We ran r2SCAN on an O vacancy in amorphous Ga-Zn oxide (Ga:Zn = 1:2) (remark: a learned potential made the glass; not checked against measurements) and found that its SD over sites of the lowest one-hop vacancy diffusion barrier, charge state +2 is 0.31 eV.
We ran ωB97X-D3(BJ) on gaseous TaS2⁺ (singlet, cation of: tantalum disulfide) and found that its harmonic frequency 1 of 3 (lowest to highest) is 202 1/cm, its harmonic frequency 2 of 3 (lowest to highest) is 589 1/cm and its harmonic frequency 3 of 3 (lowest to highest) is 613 1/cm.
When Bi(NMe2)3 adsorbed on hydroxylated α-Al2O3(0001), with 15.3 bridging OH per nm² (coverage 0.73 per nm², intact) is calculated with r2SCAN+rVV10, the surface deformation energy is 0.12 eV, the E_def(adsorbate) is 0.35 eV, the interaction energy (E_int) of the distorted fragments, adsorbate and surface is -1.68 eV and the E_c^nl contribution to E_ads is -0.61 eV.
We ran harmonic transition-state theory on rev-vdW-DF2 on the reaction Cu(P(CH3)3)* → Cu* + P(CH3)3* on Cu(111) (remark: this method missed its lab check on barriers) and found that its log10(k_1/s⁻¹), forward step, T = 200 °C is 5.1, its log10(k_1/s⁻¹), forward step, T = 300 °C is 6.4, its log10(k_1/s⁻¹), forward step, T = 400 °C is 7.3 and its log10 of the reverse reaction rate per site in s⁻¹ at unit coverages and 300 °C is 8.1.
When an O atom (in HO2; bonded to O, and to 2 Zr of the surface) of reacted H2O2 (split into HO2 (on Zr) and H (on O)) on pristine monoclinic ZrO2(-111) (coverage 0.75 per nm²) is calculated with HSE06 ΔSCF on r2SCAN+rVV10 geometries (remark: not checked against measurements; other products may be lower; less sure, as electrons probably drifted into a level that the hole pulls down), the O 1s binding energy shift relative to the O atom bonded to H and O in gas-phase H2O2 is -3.57 eV.
When the hcp Ru Σ7 (21-30)[0001] symmetric tilt GB with Mg at the boundary (substituting for Ru, 1.64 solute atoms per nm²) is calculated with LAK + Landauer transport (remark: the same calculation in r2SCAN missed its lab check on pure metals' clean boundaries; may not be converged), the change in specific resistance relative to the clean grain boundary is 0.162 fΩ m², the specific resistance (resistance × area) is 0.741 fΩ m², the electron reflection coefficient R (mean) is 52.1 % and the Landauer conductance per unit area is 0.7037 ×10¹⁵ S/m².
We ran optB88-vdW//r2SCAN+rVV10 on H2O adsorbed on a full inhibitor layer of butanethiol (bound by BuSH → C4H9* + S* + ½ H2; 2.7 per nm²) on bare tungsten(110) (1.48 nm² cell) (remark: r2SCAN+rVV10 missed its lab check on layers' densities and losses; includes a rearrangement of the surface) and found that its adsorption energy for molecular (undissociated) adsorption, negative if favourable is -0.56 eV.
We ran scalar-relativistic MP2 on a two-atom system of uncharged He and Hg in free space (lowest electronic state found, head-on collision, by centre-of-mass energy) (remark: not checked against measurements) and found that its turning-point distance for a collision energy of 1000 eV is 0.3081 angstrom and its turning-point distance for a collision energy of 3000 eV is 0.1873 angstrom.
When an intermediate of the gas-phase reaction Ru(C2H5)Cp(CO)2 + SiCl(OSiH3)3 → RuCpCl(CO)2 + Si(OSiH3)3(CH2CH3) (singlet, whose only reacting bonds are the old Ru-C and the new Si-C; second reactant: a molecular model of a chloride; surface modeled: silica) is calculated with PW6B95-D3(BJ)//ωB97X-D3(BJ) (remark: not checked against measurements), the relative enthalpy at 298 K (vs. separated reactants) is 104.8 kJ/mol.
We ran r2SCAN+rVV10 on w-GaN:Gd with Gd at 8.33% of cation sites ((0001) film at -2% biaxial strain, one quasi-random Ga44Gd4N48 cell) and found that its ρ is 6.567 g/cm^3, its effective polar phonon frequency perpendicular to c is 555 1/cm and its effective polar phonon frequency along c is 521 1/cm.
We ran scalar-relativistic r2SCAN on a two-atom system of uncharged O and Cr in free space (lowest electronic state found, head-on collision, by centre-of-mass energy) (remark: not checked against measurements) and found that its turning-point distance for a collision energy of 1000 eV is 0.3687 angstrom and its turning-point distance for a collision energy of 3000 eV is 0.2284 angstrom.
When rutile iridium oxide ((111) top surface, current in that plane and perpendicular to [10-1], single crystal with fully diffuse surfaces) is calculated with r2SCAN + a Boltzmann size-effect model (remark: not checked against measurements; its bulk resistivity comes from a calculation that missed its lab check), the electrical resistivity at T = 295 K for a square cross-section interconnect line with 5 nm width is 31.4 micro-ohm cm, the electrical resistivity at T = 295 K for a square cross-section interconnect line with 10 nm width is 19.6 micro-ohm cm and the electrical resistivity at T = 295 K for a square cross-section interconnect line with 20 nm width is 13.6 micro-ohm cm.
We ran r2SCAN on an O atom (bonded to 2 In and 1 Ga; 2.99 Å from the defect) at interstitial H (charge -1; as H on metal; nearest metals Zn at 1.7 Å, In at 1.9 Å, Zn at 2.7 Å, In at 2.9 Å and Ga at 3.3 Å) in amorphous InGaZnO4 (a-InGaZnO4) (remark: not checked against measurements; a learned potential made the glass; usually not the lowest form at this charge; includes a lasting rearrangement of the glass; without the cell's charged background, about 0.2 eV higher per unit of positive charge; with the core hole its sign may differ) and found that its ΔE_B(O 1s, initial state) with respect to the pristine-film O average is -0.43 eV and its initial-state O 1s core-level shift (CLS) from the same atom's binding energy in the pristine structure is -0.05 eV.
We ran transition-state theory on rev-vdW-DF2//r2SCAN+rVV10 on the reaction O-[C4H12NSi]* + MoF6 → O-MoF5* + [C4H12NSi]F at a full inhibitor layer of bis(dimethylamino)dimethylsilane (bound by SiMe2(NMe2)2 + H* → SiC4H12N* + C2H7N; 2.1 per nm²) on amorphous SiO2 with 4.1 OH/nm² (1.45 nm² cell, gas at 10 Pa) (remark: not checked against measurements; its electronic state is in doubt; one patch of a glass that a learned potential made; the slab has a lower form; with estimated vibrations) and found that its log10 of the net rate per site in s⁻¹ at 250 °C, ignoring competing reactions is -16.3, its log10 of the net rate per site in s⁻¹ at 400 °C, ignoring competing reactions is -12.8 and its log10 of the net rate per site in s⁻¹ at 550 °C, ignoring competing reactions is -10.5.
We ran scalar-relativistic r2SCAN on an isolated pair of neutral Cu and Xe atoms (lowest electronic state found) and found that its ΔE from the lowest to the next-lowest electronic configuration found at R = 0.45 Å is 0.52 eV, its ΔE from the lowest to the next-lowest electronic configuration found at R = 0.5 Å is 0.76 eV, its ΔE from the lowest to the next-lowest electronic configuration found at R = 0.6 Å is 0.63 eV, its ΔE from the lowest to the next-lowest electronic configuration found at R = 0.7 Å is 0.19 eV and its ΔE from the lowest to the next-lowest electronic configuration found at R = 0.8 Å is 0.94 eV.
We ran one-shot HSE06 on r2SCAN+rVV10 orbitals and geometries on a freestanding (0001)-oriented film of wurtzite ZnO (P63mc, 3 cation layers thick) (2×2 cell, with 2 × (OH⁻ added on the positive face and H⁺ added on the negative face) per 36 Å² cell) (remark: not checked against measurements; sensitive to the arrangement of H; the k-mesh can miss a band edge) and found that its electron affinity E_vac − E_C (bulk E_C, surface with positive bound polarization charge) is 2.63 eV and its electron affinity from the bulk CBM at the negative polar surface is 3.47 eV.
When Si(110) with a full top-site H termination (one H per top Si atom) after adsorbing 9.6 H per nm² (1.25 nm² cell) is calculated with r2SCAN+rVV10 (remark: a rebuilt layer, which a real surface needn't reach; from a provisional projection), the average H–Si ICOHP of added H bonded to 1 Si is -6.08 eV and the average covalent bond order ICOBI between H and Si for newly added H bonded to 1 Si is 0.94.
When interstitial O in TiSi2 (Fddd) (under 1 bar of O2, if no compound forms) is calculated with RPBE on rescaled r2SCAN geometries (remark: not checked against measurements), the common logarithm of the equilibrium O-to-host atom ratio in solid solution at 800 °C is -2.1.
We ran r2SCAN-D4//ωB97X-D3(BJ) on the gas-phase dissociative electron attachment e⁻ + ZnEt(NiPr2) → Zn(NiPr2)⁻ + C2H5 (remark: not checked against measurements) and found that its thermochemical threshold at 0 K is 1.54 eV.
We ran rev-vdW-DF2 on CO adlayer on the Si-terminated NbSi2 (10-12) facet (1.53 nm² cell) (remark: not checked against measurements) and found that its coverage-averaged adsorption energy at 9.8/nm², per adsorbate, negative when stable is -0.95 eV and its coverage-averaged adsorption energy at 11.7/nm², per adsorbate, negative when stable is -0.81 eV.
We ran r2SCAN+rVV10 on a vacuum-separated Hf0.5Zr0.5O2 (011) slab containing 3 cation planes and constructed from the antipolar orthorhombic structure (space group Pbca) (indexed on a 10.0 × 5.2 × 5.1 Å cell, Hf and Zr in alternate planes, bare) (remark: not checked against measurements; the film left that phase as it relaxed, and what it became depends on the search) and found that its ⟨M–O⟩ bond length of 2-coordinated O at the lower-vacuum-level termination is 1.97 angstrom, its mean net Bader charge of O with 2 nearest-neighbor cations at the face with the lower E_vac is -1.26 e, its ⟨M–O⟩ bond length of 3-coordinated O at the lower-vacuum-level termination is 2.13 angstrom and its mean net Bader charge of O with 3 nearest-neighbor cations at the face with the lower E_vac is -1.33 e.
When gaseous CF2ICF2I (name: tetrafluoro-1,2-diiodoethane) is calculated with binary-encounter-Bethe (BEB) theory on Hartree-Fock orbitals with an ωB97M-V threshold (remark: not checked against measurements), the total ionisation cross section σ_ion for 12 eV electrons is 0.818 Å², the total ionisation cross section σ_ion for 15 eV electrons is 2.83 Å², the total ionisation cross section σ_ion for 20 eV electrons is 5.71 Å², the total ionisation cross section σ_ion for 30 eV electrons is 10.2 Å², the total ionisation cross section σ_ion for 50 eV electrons is 14.1 Å² and the total ionisation cross section σ_ion for 70 eV electrons is 15.1 Å².
We ran r2SCAN + T-matrix and Boltzmann transport on P at the In position in hexagonal indium nitride (charge +2, no free-carrier scattering, 1e20 defects/cm³) (remark: this method missed its lab check on dopants that give free carriers) and found that its mean phonon-defect scattering rate τ⁻¹ at 0.5 THz from the mass perturbation V_M alone is 0.010 ns⁻¹, its mean phonon-defect scattering rate τ⁻¹ at 1 THz from the mass perturbation V_M alone is 0.16 ns⁻¹, its mean phonon-defect scattering rate τ⁻¹ at 1.5 THz from the mass perturbation V_M alone is 0.74 ns⁻¹, its mean phonon-defect scattering rate τ⁻¹ at 2 THz from the mass perturbation V_M alone is 2.2 ns⁻¹, its mean phonon-defect scattering rate τ⁻¹ at 3 THz from the mass perturbation V_M alone is 18 ns⁻¹ and its mean phonon-defect scattering rate τ⁻¹ at 4 THz from the mass perturbation V_M alone is 46 ns⁻¹.
When the Al–F complex (Al_Hf–F_O) in ferroelectric orthorhombic hafnium oxide (in its lowest form at each charge) is calculated with r2SCAN (remark: its two charges lie on unlike sites or axes; not checked against measurements), the (0/2-) defect level above the top of the valence band is 4.74 eV, the pressure coefficient of the (0/-2) charge transition level with respect to the valence band edge is -2 meV/GPa and the d[E_C − ε(0/-2)]/dP is 13 meV/GPa.
When the reaction Co(cyclo[CCHCHCHCH])* → Co* + cyclo[CCHCHCHCH]* on Al/Co-terminated CoAl(110) is calculated with RPBE//rev-vdW-DF2 (remark: this method puts whole depositions too far uphill; may include the slab's own magnetism; the program warned about an electronic state), the ΔE_rxn (species adsorbed separately) is 0.69 eV.
We ran r2SCAN-D4//ωB97X-D3(BJ) on the formation of the W(OH)2⁺/OH⁻ ion pair in electron collisions with free W(OH)3 molecules (remark: not checked against measurements; a ground state's spin is unsure) and found that its thermochemical threshold at 0 K is 9.62 eV.
We ran r2SCAN on the bcc Mo(110) / 4 atomic planes of bcc Ta(110) / hcp Ru(0001) junction (listed from the bottom up, matched at 5:5:6 surface cells, strained by up to 2.6%, each crystal's close-packed rows turned from the last one's by 0° then 19°) (remark: this method missed its lab check; an idealized interface) and found that its work of adhesion (between the lower Mo and the Ta) is 6.01 J/m² and its work of adhesion between the tantalum and the upper ruthenium is 5.13 J/m2.
We ran PBE0-D3(BJ)/SMD//B3LYP-D4 on the aqueous cleavage of the Si-H bond of Si-H at a corner of a ten-atom cage cut from silicon and capped with H, as on a (111) face (a cluster model of silicon) by OH⁻ (3 further explicit waters, etchant at 1 mol/L, associative path) (remark: this method missed its lab check) and found that its Gibbs free energy of the reactant complex relative to the separated reactants at 25 °C is 30.3 kJ/mol, its free energy of the Si–O bond-forming transition state TS1 relative to the isolated reactants at 25 °C is 65.0 kJ/mol, its G(adduct intermediate) − G(separated reactants) at 25 °C is 35.3 kJ/mol, its ΔG(separated reactants → TS2) at 25 °C (2 H transfers with Si–H bond breaking) is 93.0 kJ/mol and its G(product complex) − G(separated reactants) at 25 °C is -48.6 kJ/mol.
When a Ga atom (neighbours O at 1.82, 1.85 and 1.86 Å; H at 1.60 Å; nearest metal Zn at 3.10 Å; 1.6 Å from the defect) at an O vacancy holding one H (charge +1; as H on metal; the missing O was bonded to 2 Ga and 2 Zn; nearest metals Ga at 1.9 Å, Zn at 2.0 Å, Zn at 2.3 Å, Ga at 2.4 Å and Ga at 3.2 Å) in a-GaZnO (Ga:Zn = 5:1) is calculated with HSE06 on r2SCAN geometries (remark: such values missed their lab check; a learned potential made the glass), the C_Q (e²qQ/h) of ⁷¹Ga is -17.9 MHz and the asymmetry parameter η of the electric field gradient tensor is 0.68.
We ran collision theory for hard spheres 5 Å across on the gas-phase reaction HfCp2Cl2 + Si(O)(OSiH3)2 → Hf(OSiCl(OSiH3)2)Cp2Cl (second reactant: a molecular model of a silanone, which is an Si=O; surface modeled: silica) (remark: not checked against measurements; no saddle was found, and the real rate may be far lower) and found that its decadic logarithm of an upper limit on the reaction rate constant in cm³ per molecule per second at 100 °C in the high-pressure limit is -9.7, its decadic logarithm of an upper limit on the reaction rate constant in cm³ per molecule per second at 200 °C in the high-pressure limit is -9.6, its decadic logarithm of an upper limit on the reaction rate constant in cm³ per molecule per second at 300 °C in the high-pressure limit is -9.6 and its decadic logarithm of an upper limit on the reaction rate constant in cm³ per molecule per second at 400 °C in the high-pressure limit is -9.5.
We ran LDA on SrTiO3 with the perovskite structure ((110) film clamped to the lattice of SrMoO3, space group Cc, pseudocubic axes a ≤ b) (remark: not checked against measurements) and found that its cell parameter a is 3.864 angstrom, its unit-cell edge length b is 3.865 angstrom, its c-axis length is 3.919 angstrom, its V per formula unit is 58.51 Å3, its average inter-octahedral bond angle at the shared anions is 169.5 ° and its max(abs(α − 90°), abs(β − 90°), abs(γ − 90°)) is 1.6 °.
We ran LDA on wurtzite Al0.67Sc0.33N with 4.17% Si on the cation sublattice and 4.17% C on the anion sublattice (stress-free, one quasi-random Al30Sc16Si2C2N46 cell) (remark: the same calculation in r2SCAN+rVV10 missed its lab check) and found that its ε_∞,⊥ is 5.52 and its extraordinary component of the high-frequency dielectric tensor, E ∥ c is 5.88.